compound & system & functional & remark & shortest distance from the molecule's Mo to the surface's W [Å] & shortest distance from the molecule's Cl to the surface's W [Å] & height of the precursor's Mo above the undisturbed layer's top heavy atom [Å] & net Bader charge of the adsorbed molecule [e] \\
\hline
pristine W(110) & MoCl5 adsorbed on a full inhibitor layer of diethyl disulfide (bound by Et2S2 → 2 C2H5S*; 2.7 per nm²), 1.48 nm² cell & r2SCAN+rVV10 & the inhibitors move aside, over an unknown barrier & 2.68 & 2.46 & -2.5 & -1.90 \\